First-principles data

At the PET-MAD-S 1.6 (machine-learned potential) level, CdHg3Te4 (Amm2) (+5.4% shear strain between [001] and [100]) shows an energy relative to the unstrained cell of 6.134 meV/atom and a shear stress of 1.053 GPa.
According to rVV10, Bi₄As₂Se₃ (P3̄m1) (-2% uniaxial strain along [1-100]) has an energy relative to the unstrained cell of 2.575 meV/atom and a uniaxial stress, positive in tension of -1.407 GPa.
At the DFT-PBEsol level, AuGaTe₂ (I4̄2d) (+3.6% uniaxial strain along [110]) shows an energy relative to the unstrained cell of 6.711 meV/atom and a uniaxial stress, positive in tension of 2.003 GPa.
According to DFT (r2SCAN), cadmium monoxide (Fm3̄m) (-1.2% biaxial strain in the (001) plane) has an energy relative to the unstrained cell of 2.705 meV/atom, a mean in-plane stress, positive in tension of -2.868 GPa and a density of states within about 0.2 eV of the Fermi level of 0.037 states/eV per atom.
At the MEAM (force field) level, V₅Pd (Cmmm) (-2.25% uniaxial strain along [001]) (remark: doubtful: it relaxed to a cell whose proportions differ from the given one's by over 8%) shows an energy relative to the unstrained cell of 1.356 meV/atom and a uniaxial stress, positive in tension of -1.518 GPa.
According to AM05, SnSi₂ (I4₁/amd) (-0.8% biaxial strain in the (110) plane) has an energy relative to the unstrained cell of 1.180 meV/atom and a mean in-plane stress, positive in tension of -0.973 GPa.
According to DFT (r2SCAN), CsLaTe2 (R3m) (-2.4% uniaxial strain along [11-20]) has an energy relative to the unstrained cell of 2.746 meV/atom and a uniaxial stress, positive in tension of -0.839 GPa.
At the r²SCAN+rVV10+SOC level, monoclinic disilver carbonate (+0.75% shear strain between [001] and [010]) shows an energy relative to the unstrained cell of 0.059 meV/atom and a shear stress of 0.211 GPa.